First-principles data

[PBEsol] GaBAsSb [Pmm2, orthorhombic] (remark: without LO-TO splitting): highest zone-center phonon = 558 cm-1
[r2SCAN] TaNbCo2Ge2 [P-4m2, tetragonal]: static dielectric constant = 29.6
[PBEsol] ZnHg4Se5 [I-4m2, tetragonal]: formation energy = -0.29 eV/atom
[DD-RSH-CAM] CdTe [Pmmn]: calculated band gap = 1.83 eV [expt.: CdTe (zincblende, F-43m): band gap 1.56 eV (300 K)]
[PBEsol] LuScAu2O6 [P2/m, monoclinic], under biaxial strain of +3% in the (100) plane: energy relative to the unstrained cell = 24.67 meV/atom, mean in-plane stress, positive in tension = 9.524 GPa
[r2SCAN] TiRh2 [Cmmm, orthorhombic], under biaxial strain of -0.5% in the (001) plane (remark: without LO-TO splitting): highest zone-center phonon = 282 cm-1
[AM05] WRhPt [Imm2]: formation energy = -0.32 eV/atom
[r2SCAN] Mn2OsSn [F-43m, cubic]: volume = 15.8 Å³/atom
[r2SCAN] Ga4Sb3P [P-43m, cubic], -4.5% strain applied along the [111] axis: lattice constant a = 5.912 Å, density = 5.436 g/cm³, mean distance to the nearest neighbour = 2.472 Å, shortest distance from Sb to its first shell of neighbours = 2.576 Å, longest distance from Sb to its first shell of neighbours = 2.628 Å, mean transverse strain = 0.951 %
[PBEsol on HSE06 bands with spin–orbit coupling] GeSi3 [P3m1, trigonal], under biaxial strain of +2.4% in the (0001) plane: electron mobility at 300 K (mean over directions) = 648.0 cm²/(V s), electron mobility at 300 K (in the strained plane, on average) = 885.4 cm²/(V s)
[PET-OMAD-S (machine-learned potential)] HfYB4 [Pmmm, orthorhombic] (remark: without LO-TO splitting): highest zone-center phonon = 770 cm-1
[HSE06+D3] Kr (krypton) [P6_3/mmc, hexagonal], pressure: 1 GPa: lowest optical phonon at the zone centre (negative if imaginary) = 28.87 cm⁻¹
[HSE06] LiF (lithium fluoride) [P6_3/mmc, hexagonal]: calculated band gap = 9.88 eV [expt.: LiF (NaCl structure, Fm-3m): band gap 13.6 eV]
[PBEsol] MnRh2 [C2/m, monoclinic] (remark: not the ground state): density of states within about 0.2 eV of the Fermi level = 1.264 states/eV per atom, spin polarisation near the Fermi level = 37.16 %, shear modulus (Hill average) = 128.6 GPa, Young's modulus (Hill average) = 320.9 GPa, largest spin moment on one atom = 2.810 μB, Poisson's ratio (Hill average) = 0.248
[CHGNet 0.3.0 (machine-learned potential)] AcAlF6 [R-3m], at 8 GPa: volume = 11.8 Å³/atom
[SevenNet-0 (machine-learned potential)] Cr3Ge [Pm-3m]: lowest optical phonon at the zone centre (negative if imaginary) = -91.58 cm⁻¹
[EV93] NaMoTl2F6 [Fm-3m, cubic], under biaxial strain of -1% in the (111) plane: magnetic moment = 0.30 μB/atom
[HSE06] Au2GaAlO4 [P-6m2, hexagonal]: calculated band gap = 1.24 eV
[HSE06] Ca4SSe2Te [P-4m2, tetragonal]: calculated smallest direct gap = 3.706 eV
[HSE06] Rh2CuGa [Fm-3m, cubic]: density of states within about 0.2 eV of the Fermi level = 0.459 states/eV per atom, mean Fermi velocity = 7.394 10⁵ m/s
[HSE06] LaY3Pd4O10 [Pm, monoclinic], under biaxial strain of +2.4% in the (001) plane: calculated smallest direct gap = 2.766 eV
[HSE06] AgAl7 [Cmmm, orthorhombic]: lowest optical phonon at the zone centre (negative if imaginary) = 77.49 cm⁻¹
[rVV10] AgCuF6 [R-3, rhombohedral] (remark: doubtful: it includes the strain energy of another functional's geometry): formation energy = -1.29 eV/atom
[r²SCAN+SOC] GaAlPSb [I2_12_12_1, orthorhombic]: volume = 24.5 Å³/atom
[optB86b-vdW] ScGeSbTe4 [R3m, rhombohedral], under biaxial strain of +3% in the (0001) plane (remark: doubtful: the gap is so narrow that the bands may be crossed or inverted): calculated band gap = 0.11 eV
[HSE06] La2CdCuSi2 [P-6m2, hexagonal]: density of states within about 0.2 eV of the Fermi level = 0.596 states/eV per atom
[HISS+SOC] CuYSe2 [P3m1, trigonal]: calculated band gap = 1.71 eV
[PBEsol] indium antimonide-IV [Cmcm, orthorhombic], +1.2% strain applied along the [001] axis: longest distance from In to its first shell of neighbours = 3.555 Å, mean transverse strain = -0.193 %
[SevenNet-l3i5+D3(BJ) (machine-learned potential)] Mg2STe [I-42d, tetragonal]: volume = 26.9 Å³/atom
[r2SCAN] Mg2BeHgTe4 [P-42m, tetragonal] (remark: doubtful): electron effective mass = 0.15 m_e
[r2SCAN] Ni2SnSb [P-6m2]: formation energy = -0.25 eV/atom
[rVV10] Sc4SeTe5 [R-3m, rhombohedral]: volume = 29.3 Å³/atom